{"compound": "polar o-ZrO2 with 12.5% of the cations replaced by Ce", "system": "lattice-matched to the polar phase's (001) plane under +2% biaxial strain, own minimum-energy orientation, cation disorder from a single Zr28Ce4O64 SQS", "method": "HSE06 on r2SCAN+rVV10 geometries", "remark": "not checked against measurements", "theoretical band gap (counting any defect levels) [eV]": 3.80}
{"compound": "rock salt AlN with Sr on 8.33% of the cation sites and Ge on 8.33% of the cation sites", "system": "stress-free, one quasi-random Al40Sr4Ge4N48 cell", "method": "HSE06 on r2SCAN+rVV10 geometries", "remark": "this method missed its lab check", "theoretical band gap (counting any defect levels) [eV]": 3.96}
{"compound": "wurtzite ZnS with Cd on 41.7% of the cation sites", "system": "stress-free, one quasi-random Zn28Cd20S48 cell", "method": "HSE06 on r2SCAN+rVV10 geometries", "remark": "this method missed its lab check", "theoretical band gap (counting any defect levels) [eV]": 2.79}
{"compound": "vacancy-compensated Y-doped HfO2 in the antipolar Pbca structure, 6.25% Y on cation sites, 1.56% V_O on O sites", "system": "lattice-matched to the polar phase's (111) plane under +2% biaxial strain, own minimum-energy orientation, cation disorder from a single Hf30Y2O63 SQS", "method": "PBEsol", "remark": "not checked against measurements", "theoretical band gap (counting any defect levels) [eV]": 3.99}
{"compound": "Al/Ta co-substituted Pca2₁ ZrO2 (Al on 6.25% of cation sites, Ta on 6.25% of cation sites)", "system": "lattice-matched to the polar phase's (001) plane under 0% biaxial strain, own minimum-energy orientation, cation disorder from a single Zr28Al2Ta2O64 SQS", "method": "r2SCAN+rVV10", "remark": "not checked against measurements", "theoretical band gap (counting any defect levels) [eV]": 4.15}
{"compound": "Y/W co-substituted Pca2₁ Hf0.5Zr0.5O2 (Y on 12.5% of cation sites, W on 6.25% of cation sites)", "system": "at zero stress, one Hf13Zr13Y4W2O64 SQS realization, spatially uniform switching, roles of polar and spacer layers exchanged", "method": "HSE06 on r2SCAN+rVV10 geometries", "theoretical band gap (at the transition state) [eV]": 3.95}
{"compound": "tetragonal HfO2:Y,P (P42/nmc, 6.25% Y and 6.25% P relative to all cations)", "system": "fully relaxed, single Hf28Y2P2O64 SQS", "method": "r2SCAN", "remark": "not checked against measurements; the tetragonal cell is distorted, and is tetragonal only on average", "theoretical band gap (counting any defect levels) [eV]": 4.99}
{"compound": "Zn0.67Mg0.33O, layered hexagonal, buckling suppressed by constraint, Ge dopant on 4.17% and compensating V_cation on 4.17% of cation sites", "system": "fully relaxed, single Zn28Mg16Ge2O48 SQS", "method": "HSE06 on r2SCAN+rVV10 geometries", "remark": "this method missed its lab check", "theoretical band gap (counting any defect levels) [eV]": 2.91}
{"compound": "cerium-doped rocksalt Zn0.67Mg0.33O, dopant site fraction 2.08%, compensating cation-vacancy site fraction 2.08%", "system": "fully relaxed, single Zn30Mg16CeO48 SQS", "method": "HSE06 on r2SCAN+rVV10 geometries", "remark": "this method missed its lab check", "theoretical band gap (counting any defect levels) [eV]": 3.42}
{"compound": "parallel-aligned GaSe homobilayer with AbbA-BccB stacking order", "system": "8 GPa pressure applied perpendicular to the layers, first letter is the lowest site, anion sites in capitals", "method": "r2SCAN+rVV10", "remark": "not checked against measurements", "theoretical band gap [eV]": 1.59}
{"compound": "Hf0.25Zr0.75O2 in the tetragonal P42/nmc structure with Sr replacing 6.25% of the cations, charge-balanced by vacancies on 3.12% of the O sites", "system": "fully relaxed, single Zr23Hf7Sr2O62 SQS", "method": "HSE06 on r2SCAN+rVV10 geometries", "remark": "not checked against measurements; the tetragonal cell is distorted, and is tetragonal only on average; nearer to cubic than to tetragonal", "theoretical band gap (counting any defect levels) [eV]": 5.61}
{"compound": "polar orthorhombic (Pca21) HfO2 with La on 3.12% of the cation sites, Y on 3.12% of the cation sites and compensating vacancies on 1.56% of the O sites", "system": "stress-free, one quasi-random Hf30LaYO63 cell", "method": "HSE06", "remark": "not checked against measurements", "theoretical band gap (counting any defect levels) [eV]": 5.06}
{"compound": "perovskite SrTiO3 with 4 Ca for Sr in 8 formula units", "system": "one quasi-random cell, (111) film at -2% biaxial strain, space group P1", "method": "HSE06 on r2SCAN+rVV10 geometries", "remark": "not checked against measurements", "theoretical band gap [eV]": 3.70}
{"compound": "Pbcn-phase Hf0.75Zr0.25O2 with Ga substituting 6.25% of the cations, compensated by O vacancies at 1.56% of O sites", "system": "fully relaxed, single Hf23Zr7Ga2O63 SQS", "method": "HSE06 on r2SCAN+rVV10 geometries", "remark": "not checked against measurements", "theoretical band gap (counting any defect levels) [eV]": 5.33}
{"compound": "vacancy-compensated In-doped HfO2 in the antipolar Pbca structure, 6.25% In on cation sites, 1.56% V_O on O sites", "system": "lattice-matched to the polar phase's (001) plane under 0% biaxial strain, own minimum-energy orientation, cation disorder from a single Hf30In2O63 SQS", "method": "r2SCAN", "remark": "not checked against measurements", "theoretical band gap (counting any defect levels) [eV]": 4.26}
{"compound": "Hf0.5Zr0.5O2:Ba (Pca2₁, 3.12% cation-site substitution, 1.56% of O sites vacant for charge balance)", "system": "lattice-matched to the polar phase's (111) plane under +3% biaxial strain, own minimum-energy orientation, cation disorder from a single Zr16Hf15BaO63 SQS", "method": "HSE06 on r2SCAN+rVV10 geometries", "remark": "not checked against measurements", "theoretical band gap (counting any defect levels) [eV]": 5.34}
{"compound": "La-doped m-HfO2 (space group P21/c), 6.25 cat.% La, with 1.56% compensating and 3.12% uncompensated vacancies on the O sites", "system": "fully relaxed, single Hf30La2O61 SQS", "method": "PBEsol", "remark": "not checked against measurements", "theoretical band gap (counting any defect levels) [eV]": 0.40}
{"compound": "Sc/Mo co-substituted Pca2₁ ZrO2 (Sc on 6.25% of cation sites, Mo on 3.12% of cation sites)", "system": "fully relaxed, single Zr29Sc2MoO64 SQS", "method": "HSE06 on r2SCAN+rVV10 geometries", "remark": "not checked against measurements", "theoretical band gap (counting any defect levels) [eV]": 3.23}
{"compound": "HfO2:Gd (Pca2₁, 6.25% cation-site substitution, 1.56% of O sites vacant for charge balance)", "system": "(111) epitaxial film, biaxial strain of +3%, alloy modelled by one Hf30Gd2O63 SQS, spatially uniform switching by oxygen transit through the metal planes, via Pbcm", "method": "HSE06 on r2SCAN+rVV10 geometries", "remark": "4f levels left out", "theoretical band gap (at the transition state) [eV]": 4.98}
{"compound": "Pca2₁ Hf0.5Zr0.5O2 with 6.25% Y on cation sites and 3.12% H on anion sites", "system": "fully relaxed, single Hf15Zr15Y2O62H2 SQS", "method": "r2SCAN", "remark": "not checked against measurements", "theoretical band gap (counting any defect levels) [eV]": 4.54}
{"compound": "P21/c Hf0.5Zr0.5O2 co-doped with 12.5% Gd on the cation sublattice and 6.25% F on the anion sublattice", "system": "fully relaxed, single Hf14Zr14Gd4O60F4 SQS", "method": "r2SCAN+rVV10", "remark": "not checked against measurements; 4f levels left out", "theoretical band gap (counting any defect levels) [eV]": 4.45}
{"compound": "layered hexagonal GaN co-doped with 8.33 cat% Be and 8.33 cat% Sn, held flat", "system": "fully relaxed, single Ga40Be4Sn4N48 SQS", "method": "HSE06 on r2SCAN+rVV10 geometries", "remark": "this method missed its lab check", "theoretical band gap (counting any defect levels) [eV]": 2.32}
{"compound": "SrHfO3-based perovskite alloy with 1 Zn on the Hf sublattice and 2 La on the Sr sublattice per 8 formula units", "system": "stress-free P1 structure, lowest-energy arrangement identified", "method": "HSE06 on r2SCAN+rVV10 geometries", "remark": "not checked against measurements", "theoretical band gap [eV]": 5.13}
{"compound": "ZnS with 8.33% cation-site Mg doping in the layered-hexagonal (h-BN-type) phase, layers held planar", "system": "fully relaxed, single Zn44Mg4S48 SQS", "method": "PBEsol", "remark": "the same calculation in HSE06 missed its lab check", "theoretical band gap (counting any defect levels) [eV]": 1.34}